surface reaction CH3CH2OH* → CH3CH2O* + H* on the (110) face of molybdenum with 1.1 preadsorbed C6H5CH3 per nm², 1.75 nm² cell by rev-vdW-DF2 => O-H distance in the transition state (breaking bond) 1.18 Å, magnitude of the transition state's imaginary frequency (rigid slab) 1118 cm-1, net Bader charge on the adsorbate in the transition state -0.39 e, zero-point correction to the forward barrier -0.17 eV
hydrogen abstraction from CH3OH* by acac*, yielding CH3O* and Hacac*, on Rh(100), Hacac: acetylacetone (enol), acac: acetylacetonate by rev-vdW-DF2 (remark: close to its periodic image, so may depend on the cell's size) => O-H distance in the transition state (breaking bond) 1.26 Å, O-H distance in the transition state (forming bond) 1.19 Å, magnitude of the transition state's imaginary frequency (rigid slab) 783 cm-1, net Bader charge on the adsorbate in the transition state -0.94 e, zero-point correction to the forward barrier -0.11 eV
reaction Hacac* → acac* + H* on Al-terminated Ni2Al3(10-11), Hacac: acetylacetone (enol), acac: acetylacetonate by rev-vdW-DF2 => O-H distance in the transition state (breaking bond) 1.29 Å, magnitude of the transition state's imaginary frequency (rigid slab) 1208 cm-1, net Bader charge on the adsorbate in the transition state -2.58 e, zero-point correction to the forward barrier -0.20 eV